Simulation summary

DFT-r2SCAN run on ScNiIr (Imma) finished: interband contribution to ε_2 at 3 eV = 13, interband contribution to ε_2 at 5 eV = 8.9